Computed values

## fourth transition state in the aqueous cleavage of the Si-N bond of SiF3-N(SiH3)2 (a cluster model of silicon nitride) by HCl, 3 further explicit waters, etchant at 1 mol/L, its parts already together, associative path; at this point: Si-Cl forms and H transfer
ωB97M-V/SMD//B3LYP-D4 results
Si-N Wiberg bond order (bond to the leaving group): 0.46
intrinsic atomic orbital charge on the central Si: 1.96 e
intrinsic atomic orbital charge on the leaving N: -1.08 e
Si-Cl Wiberg bond order (forming bond): 0.13

## lone Mo adatom at a square-microfaceted A step on Ir(111)
transition-state theory on PBEsol with r2SCAN+rVV10's prefactor results
remark: the same calculation in r2SCAN+rVV10 missed its lab check on barriers; the prefactor is assumed, and may be tenfold off
rate per path of descending the step by exchange (25 °C): 19 s⁻¹
rate per path of descending the step by exchange (100 °C): 3500 s⁻¹
rate per path of descending the step by exchange (250 °C): 1.4e+06 s⁻¹
rate per path of descending the step by exchange (400 °C): 3.7e+07 s⁻¹

## bulk ZnO (P63mc), etch reaction ZnO(s) + 2 Hdmae(g) → Zn(dmae)2(g) + H2O(g) (dmae = 2-dimethylaminoethoxide)
rev-vdW-DF2//r2SCAN+rVV10 results
remark: only r2SCAN+rVV10 has a lab check's verdict
overall reaction energy per atom removed: 0.82 eV

## single N dopant replacing a host atom 2.3 Å under the Pt(111) surface, N relaxes off the site
rev-vdW-DF2 results
remark: this method missed its lab check on pure metals; metastable, as the impurity lies over 1 eV lower away from the site
substitution energy (N taken from gaseous NH3 minus 3/2 H2, Pt returned to solid Pt): 3.20 eV
segregation energy (from the like site 4.6 Å deep, negative if this site is favored): -0.11 eV

## gas-phase dissociation ZnMe2(SMe2) → ZnMe(SMe2) + CH3
PBE0-D3(BJ)//ωB97X-D3(BJ) results
remark: not checked against measurements
bond dissociation energy at 0 K: 3.05 eV

## excess Li atom in non-crystalline TiN, relaxed from the largest voids, mean over sites
RPBE on r2SCAN geometries results
remark: not checked against measurements; a learned potential made the glass; the glass settled further at some sites
solution energy (against bulk Li): -0.43 eV

## gaseous AsH3, name: arsine
r2SCAN-D4//ωB97X-D3(BJ) results
remark: this method's mean absolute error is over its lab check's limit
vertical ionization energy: 10.43 eV

## layered hexagonal Al0.75Sc0.25N (layers constrained to be planar) co-doped with 4.17% Mg on the cation sublattice and 4.17% O on the anion sublattice, stress-free, one quasi-random Al34Sc12Mg2N46O2 cell
r2SCAN+rVV10 results
remark: the same calculation in HSE06 missed its lab check
theoretical band gap (counting any defect levels): 2.1 eV